DFT results

When Ti on Ga's site near the interface of amorphous Al2O3 on β-Ga2O3(-201) (2.3 Å into β-Ga2O3 from interface 1) is calculated with HISS (remark: one site in one model), the thermodynamic transition level ε(+1/0) relative to the β-Ga2O3 VBM is 3.77 eV.